First-principles data

When interstitial C in yttrium aluminum nitride YAl₃N₄ in Cm (ordered alloy, under the most favorable growth conditions for the defect, Δμ_C = 0 eV relative to the elemental phase) is calculated with r2SCAN with HSE06 band edges (remark: a lower state may be missing; not checked against measurements), the ΔE_f(q = +2) with the Fermi energy at the VBM is -1.09 eV, the ΔE_f(q = +1) with the Fermi energy at the VBM is 0.74 eV, the ΔE_f(q = 0) with the Fermi energy at the VBM is 3.21 eV, the ΔE_f(q = -1) with the Fermi energy at the VBM is 5.83 eV, the ΔE_f(q = -2) with the Fermi energy at the VBM is 8.93 eV and the defect formation energy with E_F halfway between the VBM and CBM is 2.60 eV.

When Ag replacing Ga in gallium arsenide GaAs (growth conditions chosen to minimise the dopant's formation energy, chemical potentials of 0 eV (Ag) and -0.9 eV (Ga) referenced to the elements) is calculated with r2SCAN with HSE06 band edges (remark: not checked against measurements), the ΔE_f(q = 0) with the Fermi energy at the VBM is 1.81 eV, the ΔE_f(q = -1) with the Fermi energy at the VBM is 2.17 eV, the ΔE_f(q = -2) with the Fermi energy at the VBM is 2.80 eV and the defect formation energy with E_F halfway between the VBM and CBM is 1.44 eV.

When Al replacing C in 4H-SiC (Wyckoff 2b site with 4 Si neighbours, mean distance 1.88 Å, under the most favourable growth conditions, Δμ_Al = 0 eV and Δμ_C = -0.59 eV relative to the elemental phases) is calculated with r2SCAN with HSE06 band edges (remark: a lower state may be missing; not checked against measurements), the ΔE_f(q = +2) with the Fermi energy at the VBM is 4.96 eV, the ΔE_f(q = +1) with the Fermi energy at the VBM is 5.83 eV and the ΔE_f(q = -1) with the Fermi energy at the VBM is 9.33 eV.

We ran r2SCAN+rVV10 with HSE06 band edges on interstitial Al in 2H-WS₂ (optimal growth conditions for doping, Al at -1.09 eV on a chemical-potential scale where the pure element is 0) (remark: a lower state may be missing; not checked against measurements) and found that its ΔE_f(q = +3) with the Fermi energy at the VBM is 1.94 eV, its ΔE_f(q = +2) with the Fermi energy at the VBM is 1.98 eV, its ΔE_f(q = +1) with the Fermi energy at the VBM is 2.39 eV and its defect formation energy with E_F halfway between the VBM and CBM is 3.18 eV.